Simulation summary

Within r²SCAN, a (10-10)-oriented Hf₆PtAlSb surface (P-6) is found to have a specific surface energy of 1.9 J m⁻².
a (10-11)-oriented Y₃Ni₂RuAl₃ surface (P-62m) (without spin polarization) was studied in r²SCAN, where its specific surface energy equals 1.5 J m⁻².
Within r²SCAN, a (110)-oriented CsMgNbO₄ surface (F-43m) is found to have a specific surface energy of 0.7 J m⁻².
The (11-26) surface of NbW9 (R-3m) was studied in r²SCAN, where its specific surface energy equals 3.9 J m⁻².
Within r²SCAN, a (211)-oriented TaIr₆Ga surface (Fm-3m) is found to have a specific surface energy of 2.8 J m⁻².
Within r²SCAN, a (311)-oriented Sc₆In₂O surface (Fm-3m) is found to have a specific surface energy of 1.4 J m⁻².
Within r²SCAN, the (103) surface of ZnIn2SnP4 (I-42m) is found to have a specific surface energy of 0.8 J m⁻².
Within r²SCAN, a (110)-oriented Hf₂SiB surface (I4₁md) is found to have a specific surface energy of 2.1 J m⁻².
a (0001)-oriented CsRb₂LuNb₂O₈ surface (P-3m1) was studied in r²SCAN (remark: may be polar), where its specific surface energy equals 0.7 J m⁻².
Within r²SCAN, the (150) surface of ZrNi2RuBe2 (Cmmm) (no spin) is found to have a specific surface energy of 2.5 J m⁻².
The (102) surface of NbV2W7 (P2/m) was studied in r²SCAN, where its specific surface energy equals 3.5 J m⁻².
a (010)-oriented Mg₃Zn₃In₂N₂S₆ surface (Pca2₁) was studied in r²SCAN, where its specific surface energy equals 0.5 J m⁻².
a (100)-oriented CoNi surface (Pmma) was studied in r²SCAN, where its specific surface energy equals 2.3 J m⁻².
a (311)-oriented Sc₆Tl₂O surface (Fm-3m) was studied in r²SCAN, where its specific surface energy equals 1.3 J m⁻².
The (311) facet of indium monosulfide (InS) (Fm-3m) was studied in r²SCAN+rVV10 (remark: perhaps lowered by a distortion), where its specific surface energy equals 0.2 J m⁻².
a (001)-oriented Ru₄Be₃Si surface (P4/mmm) was studied in r²SCAN, where its specific surface energy equals 2.5 J m⁻².
a (111)-oriented Mn₅B₆ surface (Cmmm) was studied in r²SCAN, where its specific surface energy equals 2.4 J m⁻².
The (201) surface of Ti8Ga4N (P4/mmm) was studied in r²SCAN, where its specific surface energy equals 2.0 J m⁻².
Within r²SCAN, a (311)-oriented Sc₆Al₂O surface (Fm-3m) is found to have a specific surface energy of 1.5 J m⁻².
Within r²SCAN, the (100) surface of HgCd2ZnS4 (Pmn21) is found to have a specific surface energy of 0.4 J m⁻².
a (001)-oriented PaHfN₂ surface (P4/mmm) was studied in r²SCAN, where its specific surface energy equals 1.8 J m⁻².
a (100)-oriented ordered In₀.₇₅Ga₀.₂₅N surface (Pmn2₁) was studied in r²SCAN, where its specific surface energy equals 1.6 J m⁻².
Within r²SCAN, a (001)-oriented i-MAX Lu₂Mo₄Ga₃C₃ surface is found to have a specific surface energy of 2.0 J m⁻².
Within r²SCAN, a (21-1)-oriented Co₃Ni₅ surface (P2/m) is found to have a specific surface energy of 2.2 J m⁻².